Simulation summary

compound & space group & case & method & remark & result \\
\hline
Ba2SnPbO6 & P4/mmm, tetragonal & - & PBE & doubtful & DOS within ~0.2 eV of EF 0.086 states/eV per atom \\
ordered GeS0.25Se0.5Te0.25 & Pm, monoclinic & uniaxial [001] strain of +1.5% & rev-vdW-DF2 & - & lattice parameter a 4.419 angstrom; b 3.927 angstrom; unit-cell edge length c 11.23 angstrom; theoretical density 5.180 g/cm3; nearest-neighbor distance averaged over all atoms 2.560 angstrom; minimum distance from S to its nearest neighbors 2.410 angstrom \\